Calculated properties

Q: What does PBEsol give for La<sub>2</sub>Pt<sub>2</sub>Sc [P4/mbm, No. 127]?
A: The electronic density of states near the Fermi level (within about 0.4 eV) is 1.018 states/eV per atom.

Task: estimate the SG4 result for Mo<sub>8</sub>TaTi<sub>3</sub>(001) surface [Immm, No. 71] (d<sub>slab</sub> = 14.3 Å).
Answer: calculated E<sub>gap</sub> 0.00 eV

Q: What does r²SCAN give for a vanadium dopant on a silicon site in orthorhombic MgN<sub>2</sub>Si (1 in every 8 substituted)?
A: The net spin magnetisation per cell is 1 Bohr magnetons and the maximum local spin moment is 0.810 Bohr magnetons.

Q: What does PET-OMat-S (machine-learned potential) give for Ga<sub>3</sub>Ir<sub>2</sub>Pd(110) surface [P4/mmm, No. 123] (d<sub>slab</sub> = 6.2 Å)?
A: The surface energy is 1.20 J/m2.

Task: estimate the HSE06 result for the (10-11) surface of AlB2-type ScB2 [P6/mmm] (8.5 Å film).
Answer: electronic density of states near the Fermi level (within about 0.2 eV) 0.206 states/eV per atom

Q: What does PBEsol give for Ni<sub>4</sub>Ti<sub>3</sub> [R-3, No. 148]?
A: The electronic density of states near the Fermi level (within about 0.4 eV) is 0.882 states/eV per atom.

Task: estimate the SevenNet-l3i5 (machine-learned potential) result for C<sub>6</sub>CrMo<sub>2</sub>NbW<sub>2</sub> [Cm, No. 8].
Answer: mean atomic volume 10.3 A^3/atom

Q: What does r2SCAN+D3(BJ) give for Ge<sub>2</sub>S<sub>3</sub>Se<sub>5</sub>Sn<sub>2</sub> [P3m1, No. 156]?
A: The calculated electronic gap between occupied and empty levels is 0.080 eV.

Q: What does rev-vdW-DF2 give for the neutral selenium vacancy (next to 2 Cd and 2 Zn) in Cd<sub>3</sub>SSe<sub>3</sub>Zn [Amm2, No. 38] (vs. pure elements, 32 atoms/cell) (remark: doubtful: it includes the strain energy of another functional's geometry)?
A: The defect formation enthalpy ΔH<sub>f</sub> is 2.80 eV.

Task: estimate the mBEEF result for a bromine dopant on a sulfur site (next to 2 Sn and 1 Ti) in S<sub>8</sub>Sn<sub>2</sub>TiZr [P2/m, No. 10] (1 in every 16 substituted) (remark: doubtful: it includes the strain energy of another functional's geometry).
Answer: ΔE<sub>sub</sub> -0.62 eV

Task: estimate the PBEsol result for GeNTi<sub>2</sub> [R-3m, No. 166].
Answer: formation enthalpy -1.28 eV atom⁻¹

Q: What does HSE06 give for a neutral Au vacancy (site 4 of 4) in Ba2Au5As3 [P-4m2] (30-atom cell)?
A: The electronic density of states near the Fermi level (within about 0.4 eV) is 0.219 states/eV per atom.